{"formula": "InGaZnO4 (amorphous, quench rate = 3 K/ps)", "case": "Zn atom (bonded to 4 O; 3.19 Å from the defect) at interstitial H (charge +1; as a hydroxyl; nearest metals Ga at 2.3 Å, In at 2.5 Å, In at 2.8 Å, In at 3.1 Å and Zn at 3.2 Å)", "xc": "r²SCAN", "remark": "such values missed their lab check; a learned potential made the glass", "quadrupole coupling C_Q of ⁶⁷Zn [MHz]": -30.7, "field-gradient asymmetry η": 0.30}